Calculations on Si at the C site near the SiO2/polar 4H-SiC interfaces, model no. 3 (Si-coordinated site (CN = 4) in 4H-SiC, d = 3.8 Å from interface 1, (0001) Si face in contact with SiO2) with HSE (remark: one site in one model; one charge is only metastable; this method missed its lab check) yield an E(+2/+1) − EV in terms of the 4H-SiC valence band edge of -0.33 eV, a +2/+1 defect level measured down from the conduction-band bottom of 4H-SiC of 3.47 eV, an E(+2/+1) − EV, with EV of amorphous SiO2 of 2.14 eV and a CTL (+2/+1) depth below the a-SiO2 CBM of 5.34 eV.